Ti3SnB (titanium tin boride) (Pm-3m) was studied in r2SCAN+rVV10, where its formation energy from the elements equals -0.5 eV atom⁻¹.